{"compound": "orthorhombic RhNi₅MnTa", "space_group": "Pmmm, #47", "system": "+0.8% uniaxial deformation along [010]", "method": "r²SCAN", "total magnetic moment per atom [μB/atom]": 0.68}
{"compound": "cubic FeAc₂NaO₆", "space_group": "Fm-3m, #225", "method": "r²SCAN+rVV10", "remark": "not the ground state", "total magnetic moment per atom [μB/atom]": 0.30}
{"compound": "orthorhombic MnSc₂TeO₈", "space_group": "Cmmm, #65", "system": "ferromagnetic (010) planes stacked antiferromagnetically", "method": "TPSSh", "total magnetic moment per atom [μB/atom]": 0.00}
{"compound": "monoclinic NiCu₅Co₄", "space_group": "P2/m, #10", "system": "-0.8% uniaxial deformation along [100]", "method": "PBEsol", "total magnetic moment per atom [μB/atom]": 0.70}
{"compound": "orthorhombic NiCo₃Ir", "space_group": "Imm2, #44", "system": "biaxial ε_∥ = +2%, (010) plane", "method": "PBEsol", "total magnetic moment per atom [μB/atom]": 0.00}
{"compound": "cubic ReMnSn₂O₆", "space_group": "Fm-3m, #225", "method": "LDA", "remark": "doubtful", "total magnetic moment per atom [μB/atom]": 0.16}
{"compound": "tetragonal InCu₂U₂", "space_group": "P4/mbm, #127", "method": "HSE06", "remark": "not the ground state", "total magnetic moment per atom [μB/atom]": 1.33}
{"compound": "LiNbO3-type MnTiO₃", "system": "at a pressure of 7.5 GPa", "method": "r²SCAN", "total magnetic moment per atom [μB/atom]": 0.00}
{"compound": "Fe6Sc2N", "space_group": "P4/mmm", "system": "on the lattice of Fe6Ga2N", "method": "HSE06", "total magnetic moment per atom [μB/atom]": 1.00}
{"compound": "NpAlGa", "space_group": "P6/mmm", "system": "+2.4% biaxial strain in the (0001) plane", "method": "TM", "total magnetic moment per atom [μB/atom]": 1.23}
{"compound": "orthorhombic MnNa₂KO₃", "space_group": "Pnma, #62", "method": "r²SCAN", "total magnetic moment per atom [μB/atom]": 0.57}
{"compound": "orthorhombic VNiO₄", "space_group": "Imma, #74", "system": "biaxial ε_∥ = -1.2%, (001) plane", "method": "r²SCAN", "total magnetic moment per atom [μB/atom]": 0.17}